When 3R-Lu₂CCl₂ (at 3 GPa) is calculated with rev-vdW-DF2 (remark: doubtful), the harmonic average of the effective mass of holes over crystal directions is 0.857 m_0.
We ran PBEsol on Au₂InBi [P4/mmm, no. 123] (-0.75% uniaxial strain along [100]) and found that its volume is 23.8 Å³ per atom.